Calculated properties

Q: What does r²SCAN give for Ti$_{4}$Mn$_{16}$AlGa$_{3}$ in P$\bar{4}$3m, #215 (remark: doubtful: the cells may be in different spin or electronic states, so their differences needn't come from the stated change)?
A: The cell volume per atom is 12.4 Å³ per atom.